Relaxed structures from a DFT study of Zn at the coincidence interface of Cu(111) with Ta-terminated rock-salt TaN(111)

They can include metastable forms and reference structures, such as a clean host or a free molecule. Learned potentials proposed many of the starting structures, and made any amorphous part.

A periodic cell (Cu90N27Ta36Zn), relaxed in r2SCAN with the first 31 atoms held:
154
Lattice="8.849 2.1896 0 -6.3207 6.5687 0 -0.1344 -0.0832 24.7872" pbc="T T T"
N 7.215 2.768 20.003
N 2.068 4.055 20.027
N 5.17 4.877 20.002
N -0.067 6.263 20.035
N 3.069 7.155 19.972
N 1.239 1.227 20.11
N 4.241 1.917 20.127
N -2.952 5.534 20.111
N -0.879 3.367 20.163
Ta 1.726 5.855 21.244
Ta 2.958 0.715 21.276
Ta 5.993 1.456 21.348
Ta 3.802 3.659 21.331
Ta 0.859 2.966 21.392
Ta -4.254 4.325 21.374
Ta -1.238 5.134 21.383
Ta -6.3 6.526 21.372
Ta -2.135 2.138 21.494
Cu 2.815 2.217 23.488
Cu 1.881 4.418 23.471
Cu -4.516 6.466 23.514
Cu 0.386 6.465 23.469
Cu 2.893 6.743 23.49
Cu -1.986 6.762 23.5
Cu 0.352 1.827 23.629
Cu 7.64 2.165 23.6
Cu 5.226 2.514 23.591
Cu -0.539 4.129 23.614
Cu -2.955 4.54 23.603
Cu 4.375 4.782 23.573
Cu -2.065 2.259 23.967
Cu 3.162 3.79 0.809
Cu -0.683 5.918 0.818
Cu -5.778 5.997 0.819
Cu 1.847 5.959 0.798
Cu 1.873 1.552 0.89
Cu 4.343 1.589 0.881
Cu 0.67 3.702 0.907
Cu -3.184 5.997 0.89
Cu 4.398 6.064 0.88
Cu 0.484 8.117 0.894
Cu -0.678 1.535 1.036
Cu -1.903 3.813 1.037
Cu 5.599 3.796 1.018
Cu 0.585 5.23 2.909
Cu 3.109 5.235 2.897
Cu 1.842 7.418 2.902
Cu 0.609 0.844 2.995
Cu 3.114 0.854 2.996
Cu -0.655 3.044 3.011
Cu 1.878 3.034 2.965
Cu 4.356 3.029 2.989
Cu 6.889 3.02 3.007
Cu -4.482 5.257 2.952
Cu -1.948 5.261 3
Cu 5.624 5.253 3.004
Cu -0.702 7.401 2.96
Cu -1.949 2.309 5.027
Cu 0.597 2.31 5.046
Cu 5.627 2.292 5.041
Cu 8.174 2.292 5.019
Cu -3.225 4.514 5.041
Cu -0.676 4.513 5.029
Cu 1.848 4.505 4.999
Cu 4.352 4.5 5.019
Cu 0.583 6.68 4.996
Cu 3.1 6.688 4.992
Cu 3.11 2.304 5.081
Cu -4.472 6.69 5.076
Cu -1.953 6.692 5.082
Cu 5.607 3.767 7.048
Cu -0.678 1.555 7.052
Cu -1.946 3.784 7.055
Cu 0.597 3.787 7.077
Cu 3.081 3.775 7.12
Cu -5.741 5.931 7.115
Cu -0.668 5.971 7.117
Cu 1.841 5.955 7.089
Cu 4.337 5.964 7.072
Cu 0.584 8.113 7.067
Cu 1.835 1.58 7.163
Cu 4.377 1.577 7.166
Cu -3.219 5.949 7.16
Cu -0.645 3.012 9.028
Cu 6.847 2.993 9.018
Cu 5.613 5.273 9.032
Cu 0.532 0.747 9.188
Cu 4.303 3.113 9.187
Cu -1.852 5.24 9.178
Cu 0.611 5.227 9.205
Cu 3.082 5.251 9.21
Cu 1.823 7.378 9.2
Zn 3.102 0.845 9.284
Cu 1.782 3.038 9.263
Cu -4.462 5.175 9.261
Cu -0.66 7.452 9.268
Cu -1.964 2.284 10.85
Cu -0.417 4.208 11.25
Cu 0.437 1.943 11.291
Cu 7.743 2.2 11.254
Cu 5.359 2.586 11.302
Cu -2.829 4.551 11.273
Cu 4.474 4.87 11.286
Cu 2.928 2.315 11.379
Cu 2 4.512 11.391
Cu -4.402 6.539 11.37
Cu 0.492 6.526 11.397
Cu -1.877 6.81 11.384
Cu 2.993 6.823 11.393
Ta -1.946 2.355 13.319
Ta 0.205 0.163 13.463
Ta 5.996 1.517 13.539
Ta 1.02 3.071 13.527
Ta 3.906 3.706 13.528
Ta -4.092 4.545 13.485
Ta -1.142 5.261 13.515
Ta 3.1 0.872 13.567
Ta 1.816 5.948 13.683
N 5.692 3.342 14.657
N 1.449 7.805 14.716
N -0.333 1.831 14.75
N -2.4 3.969 14.752
N 3.646 5.478 14.761
N -4.498 6.201 14.812
N 2.622 2.494 14.944
N 0.398 4.626 14.907
N -1.618 6.887 14.943
Ta 2.245 4.33 15.981
Ta 0.214 6.481 15.996
Ta 7.247 2.804 16.142
Ta 5.235 4.927 16.147
Ta 3.053 7.155 16.139
Ta 1.236 1.199 16.189
Ta 4.471 2.168 16.158
Ta -0.878 3.363 16.2
Ta -2.95 5.558 16.196
N 3.103 0.867 17.183
N 1.019 3.051 17.264
N -1.105 5.267 17.257
N 3.754 3.788 17.438
N 1.735 5.872 17.495
N -0.284 7.967 17.477
N -0.027 -0.032 17.602
N -4.234 4.334 17.588
N -2.108 2.152 17.676
Ta -0.271 1.841 18.713
Ta 2.551 2.359 18.7
Ta 5.398 3.086 18.703
Ta -2.368 4.009 18.708
Ta 0.351 4.539 18.702
Ta -4.468 6.222 18.665
Ta -1.756 6.8 18.704
Ta 3.378 5.322 18.885
Ta 1.251 7.529 18.904

A periodic cell (Cu90N27Ta36Zn), relaxed in r2SCAN with the first 31 atoms held:
154
Lattice="8.849 2.1896 0 -6.3207 6.5687 0 -0.1344 -0.0832 24.7872" pbc="T T T"
N 7.215 2.768 20.003
N 2.068 4.055 20.027
N 5.17 4.877 20.002
N -0.067 6.263 20.035
N 3.069 7.155 19.972
N 1.239 1.227 20.11
N 4.241 1.917 20.127
N -2.952 5.534 20.111
N -0.879 3.367 20.163
Ta 1.726 5.855 21.244
Ta 2.958 0.715 21.276
Ta 5.993 1.456 21.348
Ta 3.802 3.659 21.331
Ta 0.859 2.966 21.392
Ta -4.254 4.325 21.374
Ta -1.238 5.134 21.383
Ta -6.3 6.526 21.372
Ta -2.135 2.138 21.494
Cu 2.815 2.217 23.488
Cu 1.881 4.418 23.471
Cu -4.516 6.466 23.514
Cu 0.386 6.465 23.469
Cu 2.893 6.743 23.49
Cu -1.986 6.762 23.5
Cu 0.352 1.827 23.629
Cu 7.64 2.165 23.6
Cu 5.226 2.514 23.591
Cu -0.539 4.129 23.614
Cu -2.955 4.54 23.603
Cu 4.375 4.782 23.573
Cu -2.065 2.259 23.967
Cu 3.159 3.79 0.809
Cu -0.686 5.918 0.818
Cu 1.845 5.96 0.798
Cu 3.068 8.186 0.819
Cu 1.87 1.552 0.89
Cu 4.34 1.589 0.881
Cu 0.667 3.702 0.906
Cu -3.186 5.998 0.89
Cu 4.396 6.064 0.878
Cu 0.481 8.118 0.893
Cu -0.681 1.535 1.037
Cu -1.905 3.813 1.037
Cu 5.596 3.796 1.018
Cu 0.581 5.23 2.908
Cu 3.105 5.236 2.896
Cu -4.487 5.257 2.95
Cu 1.837 7.418 2.902
Cu 0.603 0.843 2.996
Cu 3.108 0.854 2.997
Cu -0.66 3.044 3.011
Cu 1.873 3.033 2.963
Cu 4.351 3.029 2.989
Cu 6.884 3.02 3.008
Cu -1.954 5.262 2.999
Cu 5.62 5.254 3.003
Cu -0.708 7.402 2.96
Cu -1.956 2.31 5.027
Cu 0.591 2.308 5.045
Cu 5.619 2.293 5.044
Cu 8.165 2.29 5.021
Cu -3.232 4.517 5.041
Cu -0.684 4.515 5.025
Cu 1.841 4.504 4.995
Cu 4.348 4.502 5.017
Cu 0.574 6.68 4.996
Cu 3.092 6.688 4.99
Cu 3.102 2.304 5.08
Cu -4.481 6.687 5.075
Cu -1.961 6.693 5.084
Cu -0.687 1.552 7.052
Cu -1.958 3.789 7.052
Cu 0.584 3.789 7.066
Cu 3.078 3.778 7.11
Cu 5.599 3.77 7.051
Cu -5.75 5.93 7.118
Cu -0.68 5.973 7.117
Cu 1.832 5.956 7.085
Cu 4.329 5.967 7.07
Cu 0.573 8.112 7.069
Cu 1.83 1.568 7.159
Cu 4.364 1.577 7.173
Cu -3.229 5.957 7.167
Cu -0.674 3.017 9.021
Cu 6.84 2.991 9.021
Cu 5.599 5.276 9.033
Cu 0.531 0.741 9.194
Cu 4.299 3.105 9.188
Cu 0.591 5.238 9.203
Cu -1.874 5.254 9.176
Cu 3.078 5.264 9.212
Cu 1.81 7.38 9.202
Cu 3.102 0.838 9.268
Zn 1.774 3.022 9.274
Cu -4.462 5.19 9.255
Cu -0.683 7.457 9.266
Cu -1.977 2.282 10.85
Cu 0.422 1.935 11.309
Cu 7.736 2.199 11.259
Cu 5.354 2.579 11.303
Cu -0.424 4.204 11.251
Cu -2.836 4.552 11.269
Cu 4.47 4.869 11.291
Cu 2.933 2.305 11.375
Cu 2 4.516 11.405
Cu -4.4 6.546 11.355
Cu 0.487 6.526 11.399
Cu -1.887 6.808 11.366
Cu 2.993 6.828 11.392
Ta -1.941 2.353 13.317
Ta 0.208 0.16 13.463
Ta 5.997 1.517 13.542
Ta 1.021 3.07 13.536
Ta 3.904 3.703 13.53
Ta -4.091 4.543 13.486
Ta -1.141 5.263 13.512
Ta 3.101 0.869 13.559
Ta 1.816 5.948 13.685
N 5.693 3.343 14.654
N -2.397 3.968 14.75
N 1.451 7.805 14.719
N -0.332 1.828 14.752
N 3.646 5.477 14.76
N -4.496 6.2 14.811
N 2.623 2.49 14.944
N 0.398 4.626 14.908
N -1.618 6.886 14.942
Ta 2.247 4.33 15.984
Ta 0.215 6.478 15.996
Ta 7.246 2.805 16.142
Ta 5.234 4.925 16.145
Ta 3.054 7.153 16.139
Ta 1.239 1.198 16.19
Ta 4.47 2.168 16.156
Ta -0.878 3.363 16.2
Ta -2.949 5.557 16.195
N 3.106 0.866 17.183
N 1.018 3.05 17.263
N -1.105 5.267 17.258
N 3.756 3.788 17.44
N 1.736 5.872 17.496
N -0.284 7.966 17.475
N -0.028 -0.032 17.601
N -4.233 4.333 17.587
N -2.108 2.154 17.677
Ta -0.27 1.841 18.713
Ta 2.55 2.357 18.7
Ta 5.401 3.085 18.702
Ta -2.369 4.01 18.707
Ta 0.351 4.538 18.702
Ta -4.468 6.222 18.664
Ta -1.755 6.8 18.705
Ta 3.378 5.322 18.886
Ta 1.25 7.529 18.902

A periodic cell (Cu90N27Ta36Zn), relaxed in r2SCAN with the first 31 atoms held:
154
Lattice="8.849 2.1896 0 -6.3207 6.5687 0 -0.1344 -0.0832 24.7872" pbc="T T T"
N 7.215 2.768 20.003
N 2.068 4.055 20.027
N 5.17 4.877 20.002
N -0.067 6.263 20.035
N 3.069 7.155 19.972
N 1.239 1.227 20.11
N 4.241 1.917 20.127
N -2.952 5.534 20.111
N -0.879 3.367 20.163
Ta 1.726 5.855 21.244
Ta 2.958 0.715 21.276
Ta 5.993 1.456 21.348
Ta 3.802 3.659 21.331
Ta 0.859 2.966 21.392
Ta -4.254 4.325 21.374
Ta -1.238 5.134 21.383
Ta -6.3 6.526 21.372
Ta -2.135 2.138 21.494
Cu 2.815 2.217 23.488
Cu 1.881 4.418 23.471
Cu -4.516 6.466 23.514
Cu 0.386 6.465 23.469
Cu 2.893 6.743 23.49
Cu -1.986 6.762 23.5
Cu 0.352 1.827 23.629
Cu 7.64 2.165 23.6
Cu 5.226 2.514 23.591
Cu -0.539 4.129 23.614
Cu -2.955 4.54 23.603
Cu 4.375 4.782 23.573
Cu -2.065 2.259 23.967
Cu 3.163 3.792 0.809
Cu -0.682 5.919 0.817
Cu -5.777 5.998 0.819
Cu 1.848 5.961 0.798
Cu 1.875 1.554 0.889
Cu 4.344 1.592 0.881
Cu 0.671 3.704 0.905
Cu -3.182 6 0.89
Cu 4.4 6.066 0.879
Cu 0.486 8.119 0.893
Cu -0.677 1.537 1.036
Cu -1.901 3.815 1.037
Cu 5.6 3.797 1.018
Cu 0.587 5.232 2.908
Cu 3.111 5.24 2.897
Cu 1.845 7.421 2.901
Cu 0.612 0.847 2.994
Cu 3.116 0.858 2.997
Cu -0.653 3.046 3.011
Cu 1.88 3.038 2.963
Cu 4.357 3.033 2.989
Cu 6.891 3.023 3.007
Cu -4.479 5.261 2.953
Cu -1.946 5.264 3
Cu 5.626 5.257 3.005
Cu -0.7 7.404 2.958
Cu -1.946 2.313 5.027
Cu 0.602 2.314 5.046
Cu 5.628 2.298 5.039
Cu 8.179 2.297 5.015
Cu -3.22 4.52 5.044
Cu -0.673 4.515 5.026
Cu 1.851 4.51 4.997
Cu 4.354 4.507 5.02
Cu 0.585 6.684 4.992
Cu 3.104 6.694 4.991
Cu 3.111 2.312 5.08
Cu -4.468 6.695 5.078
Cu -1.95 6.698 5.081
Cu -0.669 1.562 7.048
Cu 5.608 3.776 7.048
Cu -1.941 3.789 7.058
Cu 0.603 3.792 7.074
Cu 3.084 3.782 7.123
Cu -5.734 5.94 7.116
Cu -0.664 5.971 7.107
Cu 1.846 5.961 7.085
Cu 4.34 5.974 7.073
Cu 0.591 8.124 7.056
Cu 1.845 1.584 7.169
Cu 4.369 1.587 7.161
Cu -3.215 5.962 7.169
Cu -0.636 3.022 9.028
Cu 6.864 3.014 9.011
Cu 5.613 5.28 9.034
Cu 0.554 0.758 9.185
Cu 4.298 3.115 9.195
Cu -1.858 5.247 9.18
Cu 0.624 5.223 9.208
Cu 3.09 5.26 9.211
Cu 1.839 7.389 9.197
Cu 3.095 0.848 9.268
Cu 1.794 3.029 9.257
Cu -4.449 5.192 9.259
Zn -0.672 7.466 9.28
Cu -1.961 2.296 10.849
Cu 0.438 1.946 11.287
Cu 7.739 2.206 11.256
Cu 5.356 2.605 11.327
Cu -0.417 4.21 11.254
Cu -2.832 4.56 11.276
Cu 4.475 4.88 11.289
Cu 2.929 2.308 11.362
Cu 2.003 4.51 11.389
Cu -4.399 6.548 11.354
Cu 0.494 6.522 11.413
Cu -1.889 6.812 11.38
Cu 2.992 6.828 11.394
Ta -1.953 2.349 13.316
Ta 0.205 0.163 13.458
Ta 1.016 3.07 13.527
Ta 3.901 3.705 13.526
Ta -4.095 4.543 13.489
Ta -1.144 5.263 13.516
Ta 3.098 0.875 13.559
Ta 5.996 1.516 13.553
Ta 1.816 5.946 13.686
N -0.336 1.829 14.747
N 5.686 3.343 14.662
N -2.398 3.967 14.748
N 1.454 7.803 14.72
N 3.644 5.476 14.764
N -4.499 6.204 14.806
N 2.621 2.494 14.944
N 0.394 4.624 14.906
N -1.624 6.885 14.943
Ta 2.24 4.331 15.979
Ta 0.211 6.479 15.997
Ta 7.247 2.804 16.143
Ta 5.237 4.931 16.148
Ta 3.058 7.158 16.14
Ta 1.235 1.198 16.186
Ta 4.469 2.164 16.161
Ta -0.879 3.362 16.199
Ta -2.953 5.556 16.193
N 3.1 0.865 17.183
N 1.018 3.05 17.263
N -1.107 5.266 17.256
N 3.753 3.79 17.433
N 1.736 5.874 17.493
N -0.283 7.966 17.477
N -0.028 -0.032 17.603
N -4.233 4.334 17.592
N -2.108 2.152 17.678
Ta -0.27 1.841 18.713
Ta 2.551 2.359 18.7
Ta 5.396 3.085 18.699
Ta -2.368 4.009 18.708
Ta 0.351 4.539 18.701
Ta -4.468 6.223 18.666
Ta -1.755 6.801 18.703
Ta 3.378 5.32 18.885
Ta 1.251 7.528 18.905

A periodic cell (Cu90N27Ta36Zn), relaxed in r2SCAN with the first 31 atoms held:
154
Lattice="8.849 2.1896 0 -6.3207 6.5687 0 -0.1344 -0.0832 24.7872" pbc="T T T"
N 7.215 2.768 20.003
N 2.068 4.055 20.027
N 5.17 4.877 20.002
N -0.067 6.263 20.035
N 3.069 7.155 19.972
N 1.239 1.227 20.11
N 4.241 1.917 20.127
N -2.952 5.534 20.111
N -0.879 3.367 20.163
Ta 1.726 5.855 21.244
Ta 2.958 0.715 21.276
Ta 5.993 1.456 21.348
Ta 3.802 3.659 21.331
Ta 0.859 2.966 21.392
Ta -4.254 4.325 21.374
Ta -1.238 5.134 21.383
Ta -6.3 6.526 21.372
Ta -2.135 2.138 21.494
Cu 2.815 2.217 23.488
Cu 1.881 4.418 23.471
Cu -4.516 6.466 23.514
Cu 0.386 6.465 23.469
Cu 2.893 6.743 23.49
Cu -1.986 6.762 23.5
Cu 0.352 1.827 23.629
Cu 7.64 2.165 23.6
Cu 5.226 2.514 23.591
Cu -0.539 4.129 23.614
Cu -2.955 4.54 23.603
Cu 4.375 4.782 23.573
Cu -2.065 2.259 23.967
Cu 3.162 3.787 0.809
Cu -0.682 5.916 0.818
Cu 1.848 5.957 0.798
Cu 3.071 8.184 0.819
Cu 1.874 1.55 0.89
Cu 4.344 1.587 0.881
Cu 0.67 3.699 0.906
Cu -3.183 5.995 0.89
Cu 4.399 6.062 0.879
Cu 0.485 8.115 0.893
Cu -0.678 1.533 1.037
Cu -1.902 3.811 1.038
Cu 5.599 3.794 1.017
Cu 0.588 5.226 2.909
Cu 3.11 5.232 2.896
Cu 1.843 7.415 2.901
Cu 0.61 0.84 2.995
Cu 3.115 0.85 2.997
Cu -0.654 3.04 3.013
Cu 1.878 3.029 2.966
Cu 4.356 3.024 2.987
Cu 6.889 3.017 3.007
Cu 5.625 5.25 3.004
Cu -4.481 5.254 2.95
Cu -1.946 5.257 3.001
Cu -0.7 7.397 2.958
Cu -1.949 2.304 5.028
Cu 0.599 2.304 5.05
Cu 5.627 2.286 5.04
Cu 8.173 2.288 5.017
Cu -3.222 4.51 5.04
Cu -0.672 4.508 5.03
Cu 1.85 4.498 4.998
Cu 4.353 4.493 5.016
Cu 0.585 6.675 4.995
Cu 3.101 6.683 4.989
Cu 3.111 2.298 5.083
Cu -4.47 6.685 5.076
Cu -1.947 6.687 5.081
Cu 5.607 3.756 7.045
Cu -0.678 1.549 7.055
Cu -1.941 3.779 7.056
Cu 0.602 3.78 7.078
Cu 3.083 3.765 7.12
Cu -5.744 5.928 7.105
Cu 1.842 5.947 7.085
Cu -0.665 5.965 7.121
Cu 4.34 5.953 7.062
Cu 0.584 8.106 7.066
Cu 1.841 1.569 7.171
Cu 4.374 1.567 7.173
Cu -3.209 5.952 7.157
Cu -0.642 3.01 9.031
Cu 6.85 2.981 9.019
Cu 5.621 5.248 9.026
Cu 0.538 0.749 9.189
Cu 4.299 3.088 9.185
Cu -1.85 5.244 9.186
Cu 0.612 5.216 9.207
Cu 3.081 5.23 9.208
Cu 1.81 7.368 9.202
Cu 3.107 0.848 9.268
Cu 1.788 3.017 9.261
Zn -4.449 5.176 9.273
Cu -0.676 7.446 9.263
Cu -1.956 2.277 10.85
Cu 0.443 1.94 11.293
Cu 7.742 2.197 11.258
Cu 5.359 2.584 11.299
Cu -0.41 4.201 11.255
Cu -2.813 4.547 11.296
Cu 4.48 4.872 11.289
Cu 2.933 2.307 11.36
Cu 2.004 4.509 11.393
Cu -4.397 6.549 11.368
Cu 0.486 6.523 11.396
Cu -1.885 6.814 11.368
Cu 2.986 6.824 11.408
Ta -1.951 2.358 13.317
Ta 0.204 0.162 13.464
Ta 5.995 1.519 13.54
Ta 1.017 3.071 13.529
Ta 3.903 3.704 13.523
Ta -4.097 4.545 13.498
Ta -1.144 5.264 13.514
Ta 3.101 0.875 13.559
Ta 1.812 5.946 13.687
N -0.337 1.831 14.749
N 5.687 3.343 14.656
N 1.447 7.806 14.72
N -2.399 3.97 14.751
N 3.642 5.472 14.764
N -4.498 6.207 14.81
N 2.622 2.494 14.942
N 0.393 4.625 14.906
N -1.619 6.889 14.942
Ta 2.24 4.331 15.98
Ta 0.213 6.478 15.996
Ta 7.245 2.806 16.142
Ta 5.236 4.926 16.148
Ta 3.055 7.156 16.139
Ta 1.236 1.201 16.188
Ta 4.47 2.167 16.159
Ta -0.88 3.364 16.2
Ta -2.953 5.558 16.194
N 3.102 0.868 17.182
N 1.018 3.051 17.264
N -1.107 5.268 17.258
N 3.753 3.79 17.436
N 1.736 5.874 17.496
N -0.283 7.966 17.476
N -0.028 -0.032 17.601
N -4.233 4.333 17.588
N -2.108 2.153 17.678
Ta -0.27 1.842 18.713
Ta 2.552 2.359 18.7
Ta 5.398 3.086 18.701
Ta -2.368 4.009 18.708
Ta 0.35 4.538 18.701
Ta -4.467 6.222 18.664
Ta -1.756 6.802 18.704
Ta 3.379 5.321 18.885
Ta 1.251 7.53 18.905

A periodic cell (Cu90N27Ta36Zn), relaxed in r2SCAN with the first 31 atoms held:
154
Lattice="8.849 2.1896 0 -6.3207 6.5687 0 -0.1344 -0.0832 24.7872" pbc="T T T"
N 7.215 2.768 20.003
N 2.068 4.055 20.027
N 5.17 4.877 20.002
N -0.067 6.263 20.035
N 3.069 7.155 19.972
N 1.239 1.227 20.11
N 4.241 1.917 20.127
N -2.952 5.534 20.111
N -0.879 3.367 20.163
Ta 1.726 5.855 21.244
Ta 2.958 0.715 21.276
Ta 5.993 1.456 21.348
Ta 3.802 3.659 21.331
Ta 0.859 2.966 21.392
Ta -4.254 4.325 21.374
Ta -1.238 5.134 21.383
Ta -6.3 6.526 21.372
Ta -2.135 2.138 21.494
Cu 2.815 2.217 23.488
Cu 1.881 4.418 23.471
Cu -4.516 6.466 23.514
Cu 0.386 6.465 23.469
Cu 2.893 6.743 23.49
Cu -1.986 6.762 23.5
Cu 0.352 1.827 23.629
Cu 7.64 2.165 23.6
Cu 5.226 2.514 23.591
Cu -0.539 4.129 23.614
Cu -2.955 4.54 23.603
Cu 4.375 4.782 23.573
Cu -2.065 2.259 23.967
Cu 3.162 3.789 0.808
Cu -0.683 5.918 0.817
Cu -5.778 5.997 0.819
Cu 1.848 5.96 0.798
Cu 1.873 1.552 0.891
Cu 4.343 1.589 0.881
Cu 0.67 3.701 0.906
Cu -3.183 5.998 0.889
Cu 4.4 6.065 0.878
Cu 0.484 8.117 0.893
Cu -0.678 1.535 1.038
Cu -1.902 3.813 1.038
Cu 5.599 3.795 1.018
Cu 0.586 5.23 2.907
Cu 3.11 5.235 2.894
Cu 1.842 7.419 2.901
Cu 0.609 0.842 2.998
Cu 3.114 0.852 2.997
Cu -0.654 3.044 3.013
Cu 1.877 3.033 2.964
Cu 4.355 3.028 2.988
Cu 6.889 3.02 3.009
Cu -4.481 5.257 2.951
Cu -1.947 5.261 2.999
Cu 5.625 5.253 3.004
Cu -0.703 7.401 2.958
Cu -1.948 2.309 5.029
Cu 0.598 2.308 5.049
Cu 5.624 2.293 5.041
Cu 8.172 2.291 5.022
Cu -3.221 4.516 5.039
Cu -0.674 4.514 5.028
Cu 1.849 4.504 4.994
Cu 4.353 4.5 5.016
Cu 0.58 6.682 4.991
Cu 3.1 6.688 4.987
Cu 3.108 2.301 5.079
Cu -4.472 6.688 5.08
Cu -1.952 6.692 5.084
Cu 5.607 3.767 7.049
Cu -0.677 1.554 7.056
Cu -1.943 3.788 7.055
Cu 0.598 3.785 7.074
Cu 3.082 3.766 7.11
Cu -5.741 5.932 7.118
Cu -0.669 5.972 7.118
Cu 1.836 5.958 7.074
Cu 4.343 5.969 7.061
Cu 0.579 8.114 7.067
Cu 1.839 1.574 7.172
Cu 4.37 1.573 7.17
Cu -3.218 5.956 7.168
Cu -0.646 3.017 9.029
Cu 6.848 2.994 9.021
Cu 5.623 5.275 9.033
Cu 0.546 0.751 9.191
Cu 4.305 3.085 9.185
Cu 0.595 5.226 9.204
Zn 3.084 5.247 9.224
Cu -1.867 5.255 9.179
Cu 1.813 7.389 9.198
Cu 3.103 0.847 9.265
Cu 1.781 3.015 9.262
Cu -4.447 5.197 9.259
Cu -0.674 7.453 9.263
Cu -1.957 2.286 10.852
Cu 0.444 1.949 11.291
Cu 7.747 2.205 11.256
Cu 5.365 2.586 11.304
Cu -0.415 4.209 11.251
Cu -2.824 4.558 11.278
Cu 4.489 4.875 11.308
Cu 2.937 2.307 11.361
Cu 1.998 4.505 11.411
Cu -4.397 6.55 11.354
Cu 0.49 6.532 11.399
Cu -1.884 6.815 11.364
Cu 2.995 6.832 11.405
Ta -1.947 2.356 13.319
Ta 0.207 0.162 13.462
Ta 5.996 1.517 13.543
Ta 1.017 3.069 13.532
Ta 3.903 3.703 13.531
Ta -4.092 4.545 13.49
Ta -1.142 5.263 13.512
Ta 3.101 0.872 13.556
Ta 1.815 5.947 13.688
N 5.691 3.342 14.656
N 1.451 7.806 14.718
N -0.336 1.829 14.75
N -2.397 3.97 14.752
N 3.645 5.476 14.761
N -4.497 6.204 14.809
N 2.62 2.49 14.944
N 0.396 4.626 14.907
N -1.621 6.886 14.941
Ta 2.244 4.33 15.981
Ta 0.212 6.48 15.995
Ta 7.246 2.805 16.142
Ta 5.234 4.926 16.147
Ta 3.055 7.156 16.139
Ta 1.238 1.199 16.189
Ta 4.469 2.167 16.157
Ta -0.878 3.364 16.201
Ta -2.952 5.558 16.195
N 3.103 0.867 17.184
N 1.019 3.05 17.264
N -1.106 5.267 17.257
N 3.754 3.789 17.438
N 1.735 5.873 17.494
N -0.284 7.967 17.476
N -0.028 -0.032 17.602
N -4.234 4.333 17.588
N -2.108 2.152 17.677
Ta -0.27 1.841 18.713
Ta 2.551 2.359 18.701
Ta 5.399 3.085 18.701
Ta -2.369 4.009 18.707
Ta 0.35 4.538 18.702
Ta -4.468 6.222 18.665
Ta -1.755 6.8 18.704
Ta 3.377 5.322 18.885
Ta 1.251 7.529 18.904
